DFT results

RPBE predicts that a single Ru adatom at an A step (with a square microfacet) of Os(0001) (remark: the same calculation in r2SCAN+rVV10 missed its lab check on metal adatoms) has an adsorption energy at the step foot, relative to the free atom (negative = bound) of -6.256 eV.
RPBE predicts that a single Cr adatom at a B step (with a triangular microfacet) of Ag(111) (remark: the same calculation in r2SCAN+rVV10 missed its lab check on metal adatoms) has an adsorption energy at the step foot, relative to the free atom (negative = bound) of -1.975 eV.
RPBE gives a single Hf adatom at an A step (with a square microfacet) of Re(0001) (remark: the same calculation in r2SCAN+rVV10 missed its lab check on metal adatoms) an adsorption energy at the step foot, relative to the free atom (negative = bound) of -6.861 eV.
r2SCAN+rVV10 predicts that a single Ru atom adsorbed at an A-type, square-microfaceted step of Zn(0001) (remark: this method missed its lab check on metal adatoms; the adatom is metastable, as it's lower once it enters or rearranges the surface; the adatom is partly embedded, or the surface buckles under it; probably depends on the cell's size) has an adsorption energy at the step foot, relative to the free atom (negative = bound) of -5.064 eV.
r2SCAN+rVV10 gives a single Ir atom adsorbed at an A-type, square-microfaceted step of Pd(111) (remark: this method missed its lab check on metal adatoms; the adatom is metastable, as it's lower once it enters or rearranges the surface; functionals disagree on its spin; the slab's magnetism may be an artefact) an adsorption energy at the step foot, relative to the free atom (negative = bound) of -5.764 eV.
RPBE gives a single Cu adatom at a close-packed step of Au(100) (remark: the same calculation in r2SCAN+rVV10 missed its lab check on metal adatoms) an adsorption energy at the step foot, relative to the free atom (negative = bound) of -2.706 eV.
RPBE gives a single Au adatom at a triangular-microfacet step edge (B step) on the (111) face of Ir (remark: the same calculation in r2SCAN+rVV10 missed its lab check on metal adatoms) an adsorption energy at the step foot, relative to the free atom (negative = bound) of -2.843 eV.
r2SCAN+rVV10 gives a single Ir adatom at a triangular-microfacet step edge (B step) on the (111) face of Al (remark: this method missed its lab check on metal adatoms; the adatom is metastable, as it's lower once it enters or rearranges the surface) an adsorption energy at the step foot, relative to the free atom (negative = bound) of -8.312 eV.
RPBE predicts that a single Rh adatom at a triangular-microfacet step edge (B step) on the (0001) face of Hf (remark: the same calculation in r2SCAN+rVV10 missed its lab check on metal adatoms) has an adsorption energy at the step foot, relative to the free atom (negative = bound) of -6.659 eV.
RPBE gives a single Mn adatom at a triangular-microfacet step edge (B step) on the (111) face of Rh (remark: the same calculation in r2SCAN+rVV10 missed its lab check on metal adatoms) an adsorption energy at the step foot, relative to the free atom (negative = bound) of -3.666 eV.
RPBE predicts that a single Ir adatom at a densely packed step edge of V(110) (remark: the same calculation in r2SCAN+rVV10 missed its lab check on metal adatoms; the program warned about an electronic state) has an adsorption energy at the step foot, relative to the free atom (negative = bound) of -7.827 eV.
r2SCAN+rVV10 gives a single Nb atom adsorbed at an A-type, square-microfaceted step of Co(0001) (remark: this method missed its lab check on metal adatoms) an adsorption energy at the step foot, relative to the free atom (negative = bound) of -6.082 eV.